bare InP(110), reaction H2S(g) → SH* + H* (dissociative adsorption; SH goes to the In atom and H to the P atom) at two top atoms that face each other across a trough (bare In and bare P), in-plane supercell area of 1.47 nm² by r2SCAN+rVV10 → final length of the S-In bond formed in the reaction 2.47 Å, final length of the H-P bond formed in the reaction 1.42 Å